DFT results

[PBEsol] Cu3GeO4, (010) film, about 11 Å thick (on the ordered crystal's own axes): spin polarization around the Fermi energy = -57.75 %, largest local magnetic moment (spin contribution) = 0.321 μB
[PBEsol] Fe5PtPdNi3 (Amm2), (010) surface, 5.4 Å film (remark: doubtful): spin polarization around the Fermi energy = -66.02 %
[HSE03] FePd5, thin film exposing the (010) face, thickness ≈ 11 Å, Pt substituted for the outermost Pd: spin polarization around the Fermi energy = -44.30 %, largest local magnetic moment (spin contribution) = 3.810 μB
[PBEsol] hexagonal Ni12P7U2 (P-6): spin polarization around the Fermi energy = 27.96 %, largest local magnetic moment (spin contribution) = 1.521 μB
[r²SCAN] cubic F3FeIn (Pm-3m): spin polarization around the Fermi energy = -99.98 %, largest local magnetic moment (spin contribution) = 3.626 μB
[r²SCAN] hexagonal Co3Ni2Pd (P-6m2), (11-20) surface plane, 5.1 Å thick film (remark: doubtful): spin polarization around the Fermi energy = -63.53 %
[HSE06] cubic GaMn2Zn (Fm-3m), (110) surface plane, 4.1 Å thick film (remark: doubtful): spin polarization around the Fermi energy = -30.63 %
[r²SCAN] Co4Pt5Zn (P4/mmm), (110) surface, 5.7 Å film (remark: doubtful): spin polarization around the Fermi energy = -53.37 %
[HSE06] tetragonal CaFeMnSi2 (I-4m2), (100) surface plane, 7.7 Å thick film (remark: doubtful): spin polarization around the Fermi energy = 13.43 %
[PBEsol] tetragonal CuHfSn (P4/nmm), substitutional Mn on the Hf site (Mn_{Hf}), 1 out of 8: spin polarization around the Fermi energy = -0.80 %
[PBEsol] Fe2Co3Ga (P-3m1), (10-10) surface, 6.9 Å film (remark: doubtful): spin polarization around the Fermi energy = -37.55 %
[r²SCAN] SrFe2OS2 (Pmmn), Ga substituting for Fe, 25% Ga (remark: not the ground state): spin polarization around the Fermi energy = -99.69 %, net magnetic moment of the simulation cell (spin only) = 11 μB, largest local magnetic moment (spin contribution) = 3.292 μB
[PBEsol] orthorhombic Co4Ir2MoTa (Amm2), neutral Ta vacancy (V_{Ta}), simulation box of 32 atoms (remark: doubtful: the cells may be in different spin or electronic states, so their differences needn't come from the stated change): spin polarization around the Fermi energy = -9.36 %, net magnetic moment of the simulation cell (spin only) = 3.681 μB
[HSE06] rhombohedral CrCu2S8Ti3 (R-3m) (remark: not the ground state; doubtful): spin polarization around the Fermi energy = -74.14 %
[r2SCAN+rVV10] monoclinic Mn2Zn5 (C2/c), (110) surface plane, 8.6 Å thick film (remark: not the ground state; doubtful): spin polarization around the Fermi energy = -28.61 %
[r²SCAN] tetragonal Fe8Si (I4/mmm), (101) surface plane, 12.5 Å thick film: spin polarization around the Fermi energy = -44.39 %, largest local magnetic moment (spin contribution) = 3.050 μB
[HSE06] La2Cr2CSi2 (I4/mmm), (100) surface, 6.0 Å film: spin polarization around the Fermi energy = 43.44 %, largest local magnetic moment (spin contribution) = 3.155 μB
[WC] tetragonal FeGa5 (I4/mcm), substitutional In on the Ga site (In_{Ga}) (2-fold site), 1 out of 20 (remark: doubtful): spin polarization around the Fermi energy = -18.13 %, net magnetic moment of the simulation cell (spin only) = 2.309 μB, largest local magnetic moment (spin contribution) = 0.741 μB
[HSE06+D3(BJ)] orthorhombic Te5V (Cmcm) (remark: doubtful): spin polarization around the Fermi energy = 54.62 %
[BEEF-vdW] monoclinic Hf2S4Te2V (C2/m): spin polarization around the Fermi energy = 75.89 %, largest local magnetic moment (spin contribution) = 1.526 μB
[r²SCAN] orthorhombic HfO8TiV2 (Imm2), neutral O vacancy (Vac_{O}) (site 2 of 4), simulation box of 36 atoms: spin polarization around the Fermi energy = 99.77 %, net magnetic moment of the simulation cell (spin only) = 8 μB, largest local magnetic moment (spin contribution) = 1.272 μB
[r²SCAN] orthorhombic Mo2S8TaV (Pmm2), substitutional Cr on the Mo site (Cr_{Mo}) (site 2 of 2), 1 out of 4: spin polarization around the Fermi energy = -23.99 %, net magnetic moment of the simulation cell (spin only) = 2.594 μB, largest local magnetic moment (spin contribution) = 1.966 μB
[HSE06] tetragonal Fe3NiPt2 (P4/mmm), (110) surface plane, 3.7 Å thick film (remark: doubtful): spin polarization around the Fermi energy = -30.83 %
[TM] Pt4In7Fe (Fd-3m), far pair (remark: doubtful): spin polarization around the Fermi energy = -26.89 %